Computed values

NaAg2PS4 in I-42m / r2SCAN / volume 22 Å³/atom
Li$_5$Hg$_2$Bi in P4/mmm, #123 / r²SCAN+rVV10 / volume 18 Å³/atom